DFT results

Formula  System  Method  Remark  min. Hf-O bond distance [Å]  Largest bonded Hf–O distance [Å]  Hf–Cl bond length to the adsorbate [Å]
clean monoclinic HfO2(-111) slab  surface Hf atom (bonded to 6 O, and to Cl of the adsorbate; 0.9 Å below the adsorbate-free surface's top heavy atom) beside the adsorbed product of the step MoO2Cl2 → MoO2Cl* + Cl*, coverage 0.76 per nm²  r2SCAN+rVV10  the product may have lower forms  2.03  2.38  2.94